ReMoAu$_{10}$ in Imm2 was studied in DFT-PBEsol, where its heat of formation equals 0.28 eV atom⁻¹. Within DFT-PBEsol, B$_{5}$P$_{2}$AsSb$_{2}$ in C2 is found to have a B$_{0}$ of 135 GPa. Within DFT-PBEsol, cubic cesium cadmium tribromide is found to have an average electron effective mass of 0.15 m₀. Within MS1, $\mathrm{Te_{i}}$[0] in CsRbTeSe in P3m1 (36-atom cell, from the pure elements) (remark: doubtful: it includes the strain energy of another functional's geometry) is found to have a formation energy E$_{f}$ of 1.19 eV. Within DFT (LDA), the (100) surface of Cd5S2Te3 in Imm2 (6.6 Å film) is found to have a computed minimum direct energy gap of 1.538 eV. The (100) face of SrMgGaGe$_{2}$ in I$\bar{4}$m2 (8.6 Å film) was studied in DFT-PBEsol, where its surface energy per unit area equals 0.84 J m⁻². PdAu$_{2}$In$_{4}$ in P$\bar{1}$ was studied in DFT-PBEsol, where its average DOS within approximately ±0.4 eV of the Fermi level equals 0.333 states/eV per atom. Within DFT-HSE06, $\mathrm{v_{Sb}}$[0] (8-fold site) in SrZnSb$_{2}$ in P4/nmm (32-atom cell, from the pure elements) (remark: doubtful: it includes the strain energy of another functional's geometry) is found to have a formation energy E$_{f}$ of 1.25 eV.